Crystal & Symmetry & System & Method & Remark & Result \\
\hline
CoSi (cobalt monosilicide) & P2$_1$3 & randomly placed Si vacancies, 24% of Si sites or 12.0 defects per 100 total sites, initial magnetic moments parallel & DFT-PBEsol & - & shortest distance from Si to the nearest Si 2.52 Å; shortest distance from Si to the nearest Co 2.16 Å; shortest distance from Co to the nearest Co 2.25 Å \\
TiN (titanium nitride) & Fm$\bar{3}$m & randomly placed Si atoms on Ti sites, concentration 6% on the titanium sublattice, 2.9 per 100 sites overall & DFT-PBEsol & - & shortest distance from Si to the nearest Si 2.89 Å; shortest distance from Si to the nearest Ti 2.88 Å; shortest distance from Si to the nearest N 1.83 Å; shortest distance from Ti to the nearest Ti 2.88 Å; shortest distance from Ti to the nearest N 2.05 Å; shortest distance from N to the nearest N 2.61 Å \\
Ni2Si & Pnma & randomly placed Si vacancies, 6.2 per 100 lattice sites, or 19% of the Si sites & DFT-PBEsol & - & shortest distance from Si to the nearest Si 2.92 Å; shortest distance from Si to the nearest Ni 2.22 Å; shortest distance from Ni to the nearest Ni 2.32 Å \\
IrSi & Pnma & randomly placed Si vacancies, 6.0 per 100 lattice sites, or 12% of the Si sites & DFT-PBEsol & a cell changed shape, which a film might not allow & shortest distance from Si to the nearest Si 2.54 Å; shortest distance from Si to the nearest Ir 2.31 Å; shortest distance from Ir to the nearest Ir 2.68 Å \\